Calculated properties

| Crystal | Space group | System | Method | Remark | Surface energy σ [J/m2] |
|---|---|---|---|---|---|
| Sr3NiAu | C2/m | (110) surface, 12.0 Å film | BEEF-vdW | doubtful: it includes the strain energy of another functional's geometry | 0.60 |